DFT results

- a free-standing (-101) film of 6 cation layers cut from monoclinic (P21/c) HfO2, bare: one-shot HSE06 on r²SCAN+rVV10 orbitals and geometries (remark: not checked against measurements) surface energy γ (mean of both faces) 1.4 J m⁻², energy with respect to the bulk monoclinic (P21/c) phase 522.5 meV per cation
- polar o-phase (Pca21) ZrO2 (001) film with 6 layers of metal ions and vacuum on both sides, polar axis c, with 1 × (Cl⁻ added on the positive face and H⁺ added on the negative face) per 27 Å² cell: one-shot HSE06 on r²SCAN+rVV10 orbitals and geometries (remark: not checked against measurements) surface energy γ (mean of both faces, relative to the crystal and free HCl at 0 K) 1.1 J m⁻², E − E_ref (ref.: bulk monoclinic P21/c with isolated HCl at 0 K) 354.3 meV per cation, bulk energy difference ΔE, parent phase minus monoclinic (P21/c) phase 62.4 meV per cation
- free-standing (100) slab of nonpolar orthorhombic (Pbcn) Hf0.5Zr0.5O2 with 6 cation layers, indexed on a 4.9 × 5.7 × 5.2 Å cell, Hf and Zr in alternate planes, at -1.5% biaxial strain, bare: LDA on r²SCAN+rVV10 geometries (remark: not checked against measurements; it may have no barrier to the lower form; only metastable) surface energy γ (mean of both faces, relative to the equally strained crystal) 2.2 J m⁻², energy relative to the unstrained bulk monoclinic (P21/c) phase 834.1 meV per cation, absolute difference in E_vac between the top and bottom surfaces 0.40 eV